Simulation summary

## 4H-SiC (P6_3mc), complex formed by a Si vacancy and substitutional vanadium on the Si site, Si h site and Si k site, spin polarization 0 μB at q=+1, 1 μB at q=0, metastable atomic arrangement at q=+1
r²SCAN + one-dimensional multiphonon theory with HSE06 coupling results
remark: the same atoms are lower as another defect; the spin is unsure; may be a broken-symmetry spin state; one charge would lose its carrier to a band; such values missed their lab check badly, and real capture can be far faster
σp(T = 300 K) for direct multiphonon capture of a hole at a defect of charge 0: 1.7e-17 cm²

## diamond cubic Si (Fd-3m), Te on Si's site next to interstitial C, net spin 1 μB at charge +1 and 0 μB at charge 0
HSE06 + one-dimensional multiphonon theory results
remark: from an extrapolated curve; other routes probably dominate; such values missed their lab check badly, and real capture can be far faster
σp(T = 300 K) for direct multiphonon capture of a hole at a defect of charge 0: 9.3e-21 cm²
σp(T = 150 K) for direct multiphonon capture of a hole at a defect of charge 0: 2.5e-22 cm²
σp(T = 450 K) for direct multiphonon capture of a hole at a defect of charge 0: 1.4e-19 cm²
direct multiphonon rate coefficient for hole capture at T = 300 K into the defect with initial charge q = 0: 1.4e-13 cm³/s
apparent activation energy Eσ for hole capture at charge 0, from the cross-section near 300 K: 0.17 eV

## wurtzite GaN (P63mc), B on Ga's site next to Ca on Ga's site, net spin 1 μB at charge 0 and 0 μB at charge -1
r²SCAN + one-dimensional multiphonon theory with HSE06 coupling results
remark: from an extrapolated curve; near or past the s-wave limit, so it only shows fast capture; such values missed their lab check badly, and real capture can be far faster
σp(T = 300 K) for direct multiphonon capture of a hole at a defect of charge -1: 5e-13 cm²

## monoclinic HfO2 (P21/c), Ba on Hf's site next to F on O's site, on the O site with 3 Hf neighbours at a mean 2.08 Å, net spin 1 μB at charge +2 and 0 μB at charge +1
r²SCAN + one-dimensional multiphonon theory with HSE06 coupling results
remark: one charge would lose its carrier to a band; the host also self-traps holes; from an extrapolated curve; such values missed their lab check badly, and real capture can be far faster
σp(T = 300 K) for direct multiphonon capture of a hole at a defect of charge +1: 1e-21 cm²

## monoclinic ZrO2 (P21/c), As on Zr's site, net spin 1 μB at charge -2 and 0 μB at charge -3
HISS + one-dimensional multiphonon theory with HSE06 coupling results
remark: one charge is never the lowest (negative U); the same atoms are lower as another defect; a lower electronic state was found; such values missed their lab check badly, and real capture can be far faster
direct non-radiative multiphonon capture cross-section for electrons at 300 K, defect initially in charge state -2: 2.3e-19 cm²

## alpha-Al2O3, substitutional Co on the Al site (Co(Al)), total spin moment of 2 μB in the 0 charge state and 3 μB in the -1 charge state, with a metastable structure in the 0 charge state
HSE06 + one-dimensional multiphonon theory results
remark: a lower electronic state was found; from an extrapolated curve; other routes probably dominate; such values missed their lab check badly, and real capture can be far faster
σp(T = 300 K) for direct multiphonon capture of a hole at a defect of charge -1: 4.4e-19 cm²
σp(T = 150 K) for direct multiphonon capture of a hole at a defect of charge -1: 5e-19 cm²
σp(T = 450 K) for direct multiphonon capture of a hole at a defect of charge -1: 6.5e-19 cm²
direct multiphonon rate coefficient for hole capture at T = 300 K into the defect with initial charge q = -1: 3.5e-12 cm³/s
apparent activation energy Eσ for hole capture at charge -1, from the cross-section near 300 K: 0.01 eV

## CdTe, substitutional Re on the Cd site (Re(Cd)), total spin moment of 0 μB in the +1 charge state and 1 μB in the 0 charge state, with a metastable structure in the 0 charge state
HISS + one-dimensional multiphonon theory with HSE06 coupling results
remark: a lower electronic state was found; from an extrapolated curve; other routes probably dominate; such values missed their lab check badly, and real capture can be far faster
direct non-radiative multiphonon capture cross-section for electrons at 300 K, defect initially in charge state +1: 1.7e-16 cm²

## AlN, substitutional Mn on the Al site (Mn(Al)), net spin moment: 3 μB for charge +1, 4 μB for charge 0
HSE06 + one-dimensional multiphonon theory results
remark: from an extrapolated curve; other routes probably dominate; such values missed their lab check badly, and real capture can be far faster
σp(T = 300 K) for direct multiphonon capture of a hole at a defect of charge 0: 5.7e-19 cm²
σp(T = 150 K) for direct multiphonon capture of a hole at a defect of charge 0: 7.1e-19 cm²
σp(T = 450 K) for direct multiphonon capture of a hole at a defect of charge 0: 6e-19 cm²
direct multiphonon rate coefficient for hole capture at T = 300 K into the defect with initial charge q = 0: 5.3e-12 cm³/s
apparent activation energy Eσ for hole capture at charge 0, from the cross-section near 300 K: 0.00 eV

## α-quartz SiO2 (P3221), As on Si's site next to Zr on Si's site, net spin 0 μB at charge +1 and 1 μB at charge 0
HISS + one-dimensional multiphonon theory with HSE06 coupling results
remark: one charge is never the lowest (negative U); one vibration describes it poorly; such values missed their lab check badly, and real capture can be far faster
σp(T = 300 K) for direct multiphonon capture of a hole at a defect of charge 0: 7.3e-21 cm²

## monoclinic Ga2O3, vacancy–Hf defect pair (V(Ga)–Hf(Ga)), at Ga sites with 4 O neighbors (average 1.84 Å) and 4 O neighbors (average 1.84 Å), spin moment 2 μB in the +2 charge state and 1 μB in the +1 charge state
HSE06 + one-dimensional multiphonon theory results
remark: one charge is never the lowest (negative U); the pair isn't bound at some charges; the carrier changes its orbital on the way; one vibration describes it poorly; from an extrapolated curve; other routes probably dominate; such values missed their lab check badly, and real capture can be far faster
direct non-radiative multiphonon capture cross-section for electrons at 300 K, defect initially in charge state +2: 5.4e-17 cm²
direct non-radiative multiphonon capture cross-section for electrons at 150 K, defect initially in charge state +2: 6.1e-17 cm²
direct non-radiative multiphonon capture cross-section for electrons at 450 K, defect initially in charge state +2: 4.7e-17 cm²
nonradiative electron capture coefficient at 300 K, direct multiphonon emission, for a center initially in charge state +2: 1.2e-09 cm³/s
activation energy of the electron capture cross-section near 300 K, charge state +2: -0.01 eV

## ZnO, vacancy–Ag defect pair (V(O)–Ag(Zn)), net spin moment: 1 μB for charge 0, 0 μB for charge -1
HISS + one-dimensional multiphonon theory with HSE06 coupling results
remark: one charge is never the lowest (negative U); other routes probably dominate; such values missed their lab check badly, and real capture can be far faster
σp(T = 300 K) for direct multiphonon capture of a hole at a defect of charge -1: 1.3e-21 cm²

## C-type Sc2O3, substitutional Al on the Sc site (Al(Sc)), Sc site in a shell of 6 O, mean radius 2.12 Å, charge states +1 and 0 with net moments of 1 μB and 0 μB respectively, the +1 state being metastable
HSE06 + one-dimensional multiphonon theory results
remark: from an extrapolated curve; such values missed their lab check badly, and real capture can be far faster
σp(T = 300 K) for direct multiphonon capture of a hole at a defect of charge 0: 2.4e-16 cm²
σp(T = 150 K) for direct multiphonon capture of a hole at a defect of charge 0: 8.5e-17 cm²
σp(T = 450 K) for direct multiphonon capture of a hole at a defect of charge 0: 5.2e-16 cm²
direct multiphonon rate coefficient for hole capture at T = 300 K into the defect with initial charge q = 0: 1.1e-09 cm³/s
apparent activation energy Eσ for hole capture at charge 0, from the cross-section near 300 K: 0.05 eV

## MgO (Fm-3m), Ga on Mg's site, net spin 0 μB at charge +1 and 1 μB at charge 0
r²SCAN + one-dimensional multiphonon theory with HSE06 coupling results
remark: one charge is never the lowest (negative U); from an extrapolated curve; near or past the s-wave limit, so it only shows fast capture; such values missed their lab check badly, and real capture can be far faster
direct non-radiative multiphonon capture cross-section for electrons at 300 K, defect initially in charge state +1: 1.4e-13 cm²

## ZrHfO4 (Pc), substitutional C on the O site (C(O)), on the O sublattice with 2 Hf and 2 Zr neighbours, average bond length 2.19 Å, total magnetization 0 μB for q = +4 and 1 μB for q = +3, in a metastable structure at q = +4
DD-r²SCAN + one-dimensional multiphonon theory with HSE06 coupling results
remark: it has rearranged away from the named sites; from an extrapolated curve; other routes probably dominate; such values missed their lab check badly, and real capture can be far faster
direct non-radiative multiphonon capture cross-section for electrons at 300 K, defect initially in charge state +4: 5.8e-22 cm²

## anatase TiO2, substitutional Co on the Ti site (Co(Ti)), total spin moment of 1 μB in the 0 charge state and 2 μB in the -1 charge state, with a metastable structure in the -1 charge state
HSE06 + one-dimensional multiphonon theory results
remark: the same atoms are lower as another defect; a lower electronic state was found; the host also self-traps holes; other routes probably dominate; such values missed their lab check badly, and real capture can be far faster
σp(T = 300 K) for direct multiphonon capture of a hole at a defect of charge -1: 1.1e-16 cm²
σp(T = 150 K) for direct multiphonon capture of a hole at a defect of charge -1: 1.9e-16 cm²
σp(T = 450 K) for direct multiphonon capture of a hole at a defect of charge -1: 9.2e-17 cm²
direct multiphonon rate coefficient for hole capture at T = 300 K into the defect with initial charge q = -1: 1.1e-09 cm³/s
apparent activation energy Eσ for hole capture at charge -1, from the cross-section near 300 K: -0.02 eV

## cubic BAs (F-43m), H interstitial (H(i)), total spin moment of 1 μB in the 0 charge state and 0 μB in the -1 charge state, with a metastable structure in the -1 charge state
r²SCAN + one-dimensional multiphonon theory with HSE06 coupling results
remark: such values missed their lab check badly, and real capture can be far faster
direct non-radiative multiphonon capture cross-section for electrons at 300 K, defect initially in charge state 0: 7.9e-15 cm²

## InGaZnO4 (P2/m), Sn on Ga's site next to a vacancy of Zn, with its cations ordered, net spin 1 μB at charge +2 and 0 μB at charge +1
DD-r²SCAN + one-dimensional multiphonon theory with HSE06 coupling results
remark: one charge is never the lowest (negative U); other routes probably dominate; such values missed their lab check badly, and real capture can be far faster
direct non-radiative multiphonon capture cross-section for electrons at 300 K, defect initially in charge state +2: 1.6e-15 cm²

## hexagonal La2O3, substitutional Ni on the La site (Ni(La)), net spin moment: 4 μB for charge +1, 3 μB for charge 0
HSE06 + one-dimensional multiphonon theory results
remark: the same atoms are lower as another defect; the host also self-traps holes; from an extrapolated curve; such values missed their lab check badly, and real capture can be far faster
σp(T = 300 K) for direct multiphonon capture of a hole at a defect of charge 0: 4.7e-15 cm²
σp(T = 150 K) for direct multiphonon capture of a hole at a defect of charge 0: 6.2e-15 cm²
σp(T = 450 K) for direct multiphonon capture of a hole at a defect of charge 0: 3.9e-15 cm²
direct multiphonon rate coefficient for hole capture at T = 300 K into the defect with initial charge q = 0: 3.7e-08 cm³/s
apparent activation energy Eσ for hole capture at charge 0, from the cross-section near 300 K: -0.01 eV

## bixbyite In2O3 (Ia-3), O–H defect pair (O(i)–H(i)), net spin moment: 1 μB for charge 0, 0 μB for charge -1
r²SCAN + one-dimensional multiphonon theory with HSE06 coupling results
remark: one charge is never the lowest (negative U); the host also self-traps holes; from an extrapolated curve; near or past the s-wave limit, so it only shows fast capture; such values missed their lab check badly, and real capture can be far faster
σp(T = 300 K) for direct multiphonon capture of a hole at a defect of charge -1: 4.1e-13 cm²

## beta-Si3N4 (P63/m), C on Si's site next to a vacancy of N, on the N site with 3 Si neighbours at a mean 1.74 Å, net spin 0 μB at charge -1 and 1 μB at charge -2, in a metastable form at charge -2
HISS + one-dimensional multiphonon theory with HSE06 coupling results
remark: such values missed their lab check badly, and real capture can be far faster
direct non-radiative multiphonon capture cross-section for electrons at 300 K, defect initially in charge state -1: 9.4e-19 cm²

## HfSiO4 (I4_1/amd), substitutional Mn on the Hf site (Mn(Hf)), net spin moment: 4 μB for charge -1, 5 μB for charge -2
r²SCAN + one-dimensional multiphonon theory with HSE06 coupling results
remark: other routes probably dominate; depends on where the coupling is taken; such values missed their lab check badly, and real capture can be far faster
σp(T = 300 K) for direct multiphonon capture of a hole at a defect of charge -2: 2.3e-21 cm²

## rutile GeO2 (P42/mnm), Ag on Ge's site, net spin 2 μB at charge -1 and 1 μB at charge -2
DD-r²SCAN + one-dimensional multiphonon theory with HSE06 coupling results
remark: from an extrapolated curve; such values missed their lab check badly, and real capture can be far faster
direct non-radiative multiphonon capture cross-section for electrons at 300 K, defect initially in charge state -1: 8.7e-17 cm²

## AlAs, As vacancy (V(As)), net spin moment: 0 μB for charge +3, 1 μB for charge +2
r²SCAN + one-dimensional multiphonon theory with HSE06 coupling results
remark: one charge is never the lowest (negative U); other routes probably dominate; such values missed their lab check badly, and real capture can be far faster
σp(T = 300 K) for direct multiphonon capture of a hole at a defect of charge +2: 2.8e-23 cm²

## sinoite (Si2N2O), substitutional Ni on the Si site (Ni(Si)), net spin moment: 4 μB for charge 0, 3 μB for charge -1
r²SCAN + one-dimensional multiphonon theory with HSE06 coupling results
remark: the spin is unsure; from an extrapolated curve; near or past the s-wave limit, so it only shows fast capture; such values missed their lab check badly, and real capture can be far faster
σp(T = 300 K) for direct multiphonon capture of a hole at a defect of charge -1: 4e-14 cm²